Simulation summary

Compound & Functional & W-Br distance to the leaving ligand in the reactant [Å] & Total Wiberg-Mayer bond order to the leaving ligand & Relaxed force constant of the bond that breaks [N/m] & Bader charge on the leaving ligand in the reactant [e] & Electronic dissociation energy to unrelaxed fragments [kJ/mol] \\
\hline
the gas-phase reaction WOBr4 → WOBr3 + Br & PBE0-D3(BJ) & 2.441 & 0.91 & 182 & -0.42 & 309 \\
the gas-phase reaction WBr6 → WBr5 + Br & PBE0-D3(BJ) & 2.446 & 0.96 & 169 & -0.37 & 257 \\